Calculated properties

cubic BaNbO3, face: (1 0 0), rich: Ba / r2SCAN meta-GGA / surface energy of the lowest termination of (100) at the Ba-rich limit 0.48 J/m²